When Al2Si2S3O3 [P1] is calculated with SevenNet-l3i5 (machine-learned potential), the Hill-averaged shear modulus GH is 40.16 GPa, the VRH-averaged elastic modulus E is 100.7 GPa, the largest normal-mode wavenumber at the simulation cell's Brillouin-zone center is 769.9 cm⁻¹, the Poisson's ratio (Voigt–Reuss–Hill average) is 0.254, the longitudinal acoustic velocity (polycrystalline average) is 6.519 km/s and the transverse sound velocity vt of the polycrystalline aggregate is 3.744 km/s.
When rock-salt CdS [Fm-3m] is calculated with rev-vdW-DF2, the Hill-averaged shear modulus GH is 35.79 GPa, the VRH-averaged elastic modulus E is 92.38 GPa, the Poisson's ratio (Voigt–Reuss–Hill average) is 0.291, the longitudinal acoustic velocity (polycrystalline average) is 4.595 km/s, the transverse sound velocity vt of the polycrystalline aggregate is 2.497 km/s and the Debye temperature ΘD from the average sound velocity is 301.1 K. Experimentally, CdS (P63mc) has a shear modulus of 15 GPa, a transverse speed of sound of 1.8 km/s (300 K) and a Debye temperature of 216 K (calorimetric, low-temperature limit, T = 0; Mn impurity present). Experimentally, CdS (hexagonal, P63mc) has a Young's modulus of 42 GPa (293 K, polycrystal average from single-crystal data) and a Poisson's ratio of 0.38 (293 K, polycrystal average from single-crystal data). Experimentally, CdS (wurtzite, P63mc) has a longitudinal speed of sound of 4.24 km/s.
We ran SevenNet-l3i5+D3(BJ) (machine-learned potential) on MgZn5STe2Se3 [Pm] and found that its Hill-averaged shear modulus GH is 16.87 GPa, its VRH-averaged elastic modulus E is 46.12 GPa, its largest normal-mode wavenumber at the simulation cell's Brillouin-zone center is 313.6 cm⁻¹, its alloy formation enthalpy from the Pm parent compounds MgZn5SSe5 and MgZn5STe5 is 4.233 meV/atom, its Poisson's ratio (Voigt–Reuss–Hill average) is 0.367 and its longitudinal acoustic velocity (polycrystalline average) is 4.027 km/s.
When Ca2HFBr2 [P-4m2] is calculated with rVV10, the Hill-averaged shear modulus GH is 20.24 GPa, the VRH-averaged elastic modulus E is 50.02 GPa, the C11 is 90.98 GPa, the C12 is 20.26 GPa, the C13 is 22.91 GPa and the C33 is 25.59 GPa.
When PdCo2Ge2 [P4/mbm] is calculated with PET-OMat-S (machine-learned potential), the Hill-averaged shear modulus GH is 63.24 GPa, the VRH-averaged elastic modulus E is 168.8 GPa, the C11 is 267.1 GPa, the C12 is 139.7 GPa, the C13 is 108.7 GPa and the C33 is 281.5 GPa.
When ScIn3Al4N8 [P3m1] is calculated with MACE-MPA-0 (machine-learned potential), the Hill-averaged shear modulus GH is 64.64 GPa, the VRH-averaged elastic modulus E is 169.8 GPa, the C11 is 242.4 GPa, the C12 is 107.8 GPa, the C13 is 96.17 GPa and the C33 is 280.5 GPa.
When Mg4Se3S [P-43m] is calculated with HSE06 hybrid DFT, the Hill-averaged shear modulus GH is 18.43 GPa, the VRH-averaged elastic modulus E is 49.04 GPa, the alloy formation enthalpy from the F-43m parent compounds MgSe and MgS is 5.470 meV/atom, the Poisson's ratio (Voigt–Reuss–Hill average) is 0.331, the longitudinal acoustic velocity (polycrystalline average) is 4.924 km/s and the transverse sound velocity vt of the polycrystalline aggregate is 2.477 km/s.
When Ti6CrIr5 [Cmmm] is calculated with PET-OMat-S (machine-learned potential), the Hill-averaged shear modulus GH is 60.23 GPa, the VRH-averaged elastic modulus E is 164.9 GPa, the largest normal-mode wavenumber at the simulation cell's Brillouin-zone center is 329.8 cm⁻¹, the Poisson's ratio (Voigt–Reuss–Hill average) is 0.369, the longitudinal acoustic velocity (polycrystalline average) is 4.892 km/s and the transverse sound velocity vt of the polycrystalline aggregate is 2.227 km/s.
When AlInGa2O6 [P31] is calculated with MACE-MPA-0 (machine-learned potential), the Hill-averaged shear modulus GH is 26.45 GPa, the VRH-averaged elastic modulus E is 69.13 GPa, the largest normal-mode wavenumber at the simulation cell's Brillouin-zone center is 729.1 cm⁻¹, the alloy formation enthalpy from the P61 parent compounds InGaO3 and AlGaO3 is 23.58 meV/atom, the Poisson's ratio (Voigt–Reuss–Hill average) is 0.307 and the longitudinal acoustic velocity (polycrystalline average) is 4.750 km/s.
We ran MACE-MPA-0 (machine-learned potential) on YRhZn [P-62m] and found that its Hill-averaged shear modulus GH is 32.07 GPa, its VRH-averaged elastic modulus E is 85.19 GPa, its C11 is 115.8 GPa, its C12 is 53.12 GPa, its C13 is 73.62 GPa and its C33 is 113.8 GPa.
When LaSnSe [I4/mmm] is calculated with PET-OMAD-S (machine-learned potential), the Hill-averaged shear modulus GH is 27.49 GPa, the VRH-averaged elastic modulus E is 70.45 GPa, the C11 is 109.8 GPa, the C12 is 56.47 GPa, the C13 is 25.34 GPa and the C33 is 71.94 GPa.
We ran PET-OMat-S (machine-learned potential) on Sc4TiSb5 [I4/mmm] and found that its Hill-averaged shear modulus GH is 32.56 GPa, its VRH-averaged elastic modulus E is 84.03 GPa, its C11 is 108.3 GPa, its C12 is 70.72 GPa, its C13 is 21.20 GPa and its C33 is 159.0 GPa.